Calculated properties

We ran DFT-HSE06 on the nitrogen-nitrogen pair (N_O–N_O) in monoclinic zirconium dioxide (P21/c) (charge +2, spin 1, on the O site with 3 Zr at a mean 2.09 Å and the O site with 3 Zr at a mean 2.09 Å, about C1 symmetry) (remark: the ground state is unsure) and found that its net spin on all the N atoms is 1.58 electrons, its net spin on all the O atoms is 0.19 electrons and its net spin on all the Zr atoms is 0.23 electrons. We ran r²SCAN on HSE06 geometries on scandium on the silicon site in sinoite (disilicon dinitride oxide) (Q = +1, S = 1, ~C1) and found that its net spin on all the N atoms is 1.86 electrons, its net spin on all the O atoms is 0.18 electrons, its net spin on all the Sc atoms is -0.01 electrons and its net spin on all the Si atoms is -0.02 electrons. We ran PBEsol on HSE06 geometries on technetium on the silicon site in β-silicon nitride (q = +1, S = 1, approx. Cs point group) and found that its net spin on all the N atoms is 0.64 electrons, its net spin on all the Si atoms is 0.12 electrons and its net spin on all the Tc atoms is 1.24 electrons. When the nitrogen-antimony pair (N_O–Sb_Sn) in tetragonal rutile stannic oxide (q = +1, S = 1/2, approximate Cs symmetry) is calculated with DFT-HSE06, the net spin on all the N atoms is 0.93 electrons, the net spin on all the O atoms is 0.09 electrons, the net spin on all the Sb atoms is -0.01 electrons and the net spin on all the Sn atoms is -0.01 electrons.